1. BN [F-43m], Cu on B's site, charge -1, spin 1/2, about Cs symmetry, nucleus: B with 4 N at 1.51 to 1.59 Å, 2.57 Å from the atom with the most spin, mean of 2 alike: HSE06 hybrid DFT (remark: in a test radical the isotropic part was over 25% off the all-electron value) smallest-magnitude principal value of the ¹¹B hyperfine tensor -0.41 MHz, principal ¹¹B hyperfine coupling constant with the second-largest absolute value -3.01 MHz, boron-11 HFC principal value (largest in magnitude) -3.95 MHz, core-polarization contribution to the ¹¹B isotropic hyperfine coupling constant 0.32 MHz